Calculated properties

Calculations on solid Ga2(C9H14N2)2(Me)2 (C9H14N2 has SMILES CC(C)(C)[N-]Cc1ccc[n-]1) (molecular crystal, space group C2/c, 4 formula units per primitive cell, hypothetical packing copied from the Al analogue) with rev-vdW-DF2 yield a Ga-N bond length (avg.) of 2.000 Å, a Ga-C bond length (avg.) of 1.966 Å, a shortest intermolecular C···H distance of 2.55 Å, a minimum intermolecular H–H distance of 2.04 Å and a minimum intermolecular C–C distance of 3.48 Å.